Formula	Space group	System	Method	Remark	Result
InP	-	gallium interstitial migration, zinc-blende, charge state +3	RPA+ on HSE06's orbitals	-	three-dimensional diffusion barrier 1.40 eV
RbYbO2	R-3m, rhombohedral	(10-14) facet, outermost layer O, subsurface RbYb, from the bulk band edges	r²SCAN	-	E_vac − E_CBM 2.34 eV
Mn2Al13	P-1, triclinic	(011) facet, outermost layer Al, subsurface 2 Al	r²SCAN	-	surface energy per unit area 1.26 J/m^2
Mo(Te0.9335O0.0665)2	P6_3/mmc, hexagonal	randomly mixed alloy	r2SCAN+rVV10	The cell didn't keep the structure that is given, since its atoms moved up to 0.9 Å from their sites, so its values are those of a distorted form	volume per atom 25.1 Å^3/atom
AgInSeS	I2_12_12_1, orthorhombic	selenium-site vacancy	HSE06	further charges may be stable	(0/2+) defect level above the top of the valence band 0.41 eV; (0/2+) defect level below the bottom of the conduction band 0.82 eV
Ti3P	P4_2/n, tetragonal	-	r²SCAN	-	net magnetic moment μ 0.00 Bohr magnetons per atom
Ca3Zn3Te2O12 garnet	-	lithium replacing calcium, optimal growth conditions for forming the defect	r2SCAN with HSE06 band edges	further charges may be stable	charge-state +1 formation energy (E_F at the VB maximum) 2.61 eV; charge-state 0 formation energy (E_F at the VB maximum) 2.07 eV; charge-state -1 formation energy (E_F at the VB maximum) 3.34 eV
Bi2Ir2O7 pyrochlore	-	(100) facet, outermost layer a half-occupied layer of Bi2Ir2, subsurface O	r²SCAN	-	outward relaxation of surface Bi atoms relative to the slab center -0.27 Å; outward relaxation of surface Ir atoms relative to the slab center -0.75 Å
MnSnGeO6	P42nm	(100) surface, ending in 2 O over O	r2SCAN+U	-	theoretical band gap at the surface 1.19 eV
CuNiCr4Se8	F-43m, cubic	(111) facet, outermost layer Ni, subsurface 3 Se	r²SCAN	-	work function 6.24 eV
PaH2Cl2	R-3m, rhombohedral	-	r2SCAN+rVV10	-	Pa local moment 0.68 μB
MgZn3S4	P-43m, cubic	sulfur antisite on the zinc site	HSE06	-	(2-/1-) defect level above the top of the valence band 2.39 eV; (2-/1-) defect level below the bottom of the conduction band 1.18 eV
Mn3Au11	C2/m, monoclinic	(100) facet, outermost layer 2 Au, subsurface 2 Au and MnAu	r²SCAN	-	outward relaxation of surface Au atoms relative to the slab center -0.21 Å
Ca3ZnO4	P4/mmm, tetragonal	(111) facet, outermost layer a half-occupied layer of CaO, subsurface CaO and ZnO, from the bulk band edges	HSE06	-	IP 4.87 eV
YIrSi3	I4mm, tetragonal	(001) facet, outermost layer Ir, subsurface 2 Si	r²SCAN	-	work function 4.60 eV
Na8Ga2O7	P21/c	O vacancy, site 4e at 0.04 0.65 0.61	r2SCAN with HSE06 band edges	further charges may be stable	(1+/2+) defect level above the top of the valence band 1.96 eV; (1+/2+) defect level below the bottom of the conduction band 2.02 eV; (0/1+) defect level above the top of the valence band 2.57 eV; (0/1+) defect level below the bottom of the conduction band 1.41 eV
C-type Lu2Si2O7	-	zirconium replacing lutetium	r2SCAN with HSE06 band edges	-	PL band width W(300 K) for hole capture by the 0 state 0.72 eV
BaZnPF	P4/nmm, tetragonal	phosphorus-site vacancy, optimal growth conditions for forming the defect	r2SCAN with HSE06 band edges	further charges may be stable	charge-state +3 formation energy (E_F at the VB maximum) 0.55 eV; charge-state +2 formation energy (E_F at the VB maximum) 0.30 eV; charge-state +1 formation energy (E_F at the VB maximum) 0.13 eV; charge-state 0 formation energy (E_F at the VB maximum) 1.34 eV
TiPtGa	P6_3/mmc, hexagonal	(0001) facet, outermost layer PtGa, subsurface Ti	r²SCAN	-	work function 4.83 eV
BaB2Se4	Cc, monoclinic	silicon replacing boron, 4a position (0.08, 0.48, 0.91), optimal growth conditions for forming this defect	r2SCAN+rVV10 with HSE06 band edges	-	ΔH_f (E_F = E_VBM + E_g/2) 1.63 eV
Mg4W2O9	C2/c, monoclinic	(100) facet, outermost layer Mg2O, subsurface 2 O and W2O2	r2SCAN+U	-	surface energy per unit area 1.27 J/m^2
Ca4PtZn3	Pmm2, orthorhombic	(001) facet, outermost layer Ca, subsurface Pt	r²SCAN	-	work function 2.60 eV
SrMgSi2P4	I-4, tetragonal	(110) facet, outermost layer P, subsurface SrSi, from the bulk band edges	r²SCAN	-	IP 3.95 eV
zinc-blende SiGe	F-43m	B on Ge's site next to interstitial F, an ordered alloy	HSE06	B_Ge–F_i(0) can rearrange into a lower defect; B_Ge–F_i can rearrange into a lower defect; F_i(+1) can rearrange into a lower defect; F_i can rearrange into a lower defect	pairing energy for Fermi energy at the valence band edge (positive means attraction) 0.66 eV
BaTe2	I4/mcm	(112) surface, ending in Te over Ba2Te2	r2SCAN+rVV10	-	outward relaxation of surface Te atoms relative to the slab center 0.00 Å
K2AgAs3Se6	P2_1/c, monoclinic	silver antisite on the arsenic site, Wyckoff position 4e at (0.28, 0.09, 0.66)	r2SCAN+rVV10 with HSE06 band edges	-	no. of unpaired e⁻ (charge +1) 1; no. of unpaired e⁻ (charge 0) 0.00; no. of unpaired e⁻ (charge -1) 1; no. of unpaired e⁻ (charge -2) 0.00
Ca2HfZrO6	P2_1/c, monoclinic	aluminum replacing hafnium	r2SCAN with HSE06 band edges	further charges may be stable	no. of unpaired e⁻ (charge +2) 1; no. of unpaired e⁻ (charge 0) 1; no. of unpaired e⁻ (charge -1) 0.00
LiMg4Os2H13	P6_3/mmc, hexagonal	osmium antisite on the magnesium site, Wyckoff position 4e at (0, 0, 0.15)	HSE06	further charges may be stable	(0/1+) defect level above the top of the valence band 2.02 eV; (0/1+) defect level below the bottom of the conduction band 2.57 eV; (2-/0) defect level above the top of the valence band 2.76 eV; (2-/0) defect level below the bottom of the conduction band 1.83 eV; (4-/2-) defect level above the top of the valence band 3.75 eV; (4-/2-) defect level below the bottom of the conduction band 0.84 eV
ullmannite-type BiIrS	-	sulfur-site vacancy, optimal growth conditions for forming the defect	r2SCAN with HSE06 band edges	further charges may be stable	charge-state 0 formation energy (E_F at the VB maximum) 2.29 eV; charge-state -1 formation energy (E_F at the VB maximum) 3.47 eV
PrO	Fm-3m, cubic	(100) facet, outermost layer PrO, subsurface PrO	r²SCAN	-	outward relaxation of surface Pr atoms relative to the slab center -0.03 Å; outward relaxation of surface O atoms relative to the slab center -0.03 Å
Bi0.75Sc0.25FeO3	R3c, rhombohedral	randomly mixed alloy	r2SCAN+U	-	volume per atom 12.0 Å^3/atom
RbCrI3	C2/c, monoclinic	(001) facet, outermost layer Rb, subsurface 2 I, from the bulk band edges	r2SCAN+U+rVV10	-	E_vac − E_CBM 3.74 eV